Computed values

[r²SCAN+rVV10] otherwise H-covered Ge(001)-2×1, reaction SnH4(g) → SnH3* + H* (dissociative adsorption; SnH3 goes to the Sn atom and H to the Ge atom) at the two atoms of one dimer (bare Ge and bare Sn), 2.56 nm² cell: ΔZPE_ads before reaction = 0.03 eV
[HSE06 on r²SCAN geometries] amorphous oxide of In and Ga in the atomic ratio 1:2, In atom (neighbours O at 2.14, 2.14, 2.15, 2.21 and 2.29 Å; nearest metal Ga at 3.20 Å; 3.0 Å from the defect) at an O vacancy holding one H (charge 0; as H on metal; the missing O was bonded to 1 In and 2 Ga; nearest metals Ga at 1.7 Å, In at 2.1 Å, Ga at 2.4 Å, In at 3.0 Å and Ga at 3.6 Å) (remark: not checked against measurements; a learned potential made the glass; it may ionize in a larger cell; this method's Ga and In couplings were 30 to 70% too small in two measured radicals; the isotropic part lacks core polarization; this form is never the stable one in HSE06): Fermi contact term for ¹¹⁵In = 692 MHz, smallest-magnitude principal value of the ¹¹⁵In hyperfine tensor = 671 MHz, ¹¹⁵In A-tensor principal value (middle by absolute value) = 673 MHz, ¹¹⁵In hyperfine coupling tensor principal component (largest in magnitude) = 730 MHz
[DFT (r2SCAN)] amorphous In-Ga oxide (In:Ga = 2:1), 11 O atoms (those within 4 Å of the defect) at an O vacancy holding one H (charge +1; as H on metal; the missing O was bonded to 2 In and 2 Ga; nearest metals Ga at 1.8 Å, Ga at 2.6 Å, In at 2.7 Å, Ga at 3.5 Å and Ga at 3.5 Å) (remark: not checked against measurements; a learned potential made the glass; includes a lasting rearrangement of the glass; without the cell's charged background, about 0.2 eV higher per unit of positive charge): average initial-state O 1s core-level binding energy shift relative to the same atoms in the defect-free structure = -0.07 eV
[r²SCAN with HSE06 band edges] Al₃GaP₄ (space group P4̄3m, #215), H in an interstitial position, ordered alloy, elemental reference states for all atomic chemical potentials (remark: a lower state may be missing; not checked against measurements): defect formation enthalpy with the Fermi energy at midgap = 1.25 eV, equilibrium charge state for a mid-gap Fermi level = 1 e
[DFT (r2SCAN)] HfB2 (space group P6/mmm), Sn migration by the interstitial mechanism: Bader charge on Sn at the saddle point = -0.01 e, magnetic moment of Sn at the transition state = 0 μB, V_rel (saddle point) = 35.8 Å3, d_min(Sn-B) at the TS = 2.35 angstrom, d_min(Sn-Hf) at the TS = 2.58 angstrom
[rev-vdW-DF2] Ru(C6H6)(chd) adsorbed on Ru(10-15) precovered with 5.9 CO per nm², 1.69 nm² cell, chd: 1,3-cyclohexadiene (remark: an adsorbate's ring lies on the surface, and has nearly left its metal): shortest Ru-Ru bond length at the adsorbate/surface interface = 2.63 angstrom, shortest interfacial C–Ru bond, adsorbate C to surface Ru = 2.17 angstrom, shortest interfacial H–Ru bond, adsorbate H to surface Ru = 1.96 angstrom, max. Ru-C bond length (adsorbate) = 2.39 angstrom, longest C–C bond in the adsorbed species = 1.54 angstrom, r(Ru–H) within the adsorbate = 1.95 angstrom
[hybrid DFT (HSE06)] wurtzite BeO (space group P63mc), Cd migration by the vacancy mechanism, path: the lowest for long-range travel within one plane, on Be's site, paired with a vacancy of Be, charge -2 (remark: a rival form or path lies close; not checked against measurements): lowest eigenvalue of the saddle-point elastic dipole tensor relative to the orientation-averaged ground state (positive for lattice expansion) = -6.7 eV, intermediate principal component of the activation elastic dipole, saddle point minus orientation-averaged ground state (positive if it expands the crystal) = 3.6 eV, largest principal value of the saddle-point elastic dipole tensor relative to the orientationally averaged ground-state dipole tensor (positive for lattice expansion) = 7.3 eV
[hybrid DFT (HSE06)] monoclinic ZrO₂ (space group P2₁/c, #14), Ga-for-Zr substitution paired with a Ti-for-Zr substitution, charge 0, spin 1/2, about C1 symmetry, nucleus: O with 1 Ga at 1.92 Å, 1 Ti at 2.02 Å and 1 Zr at 2.13 Å, 2.49 Å from the atom with the most spin (remark: a lower, rearranged state exists): p contribution to the site's PAW-sphere spin magnetisation = 0.051 electrons